* substrate-free HfO2 film 6 cation layers thick, cut parallel to the (100) plane of the antipolar Pbca crystal, indexed with a = 10.0 Å, b = 5.2 Å, c = 5.0 Å, 1 × (O → 2 Cl) per 26 Å² surface cell on each side: one-shot HSE06 on r2SCAN+rVV10 orbitals and geometries (remark: not checked against measurements; the k-mesh can miss a band edge) E_vac − E_CBM(bulk) averaged over both faces 3.62 eV